Simulation summary

DFT (PBEsol) gives TaN in P6_3/mmc a density of states within about 0.2 eV of the Fermi level of 0.251 states/eV per atom.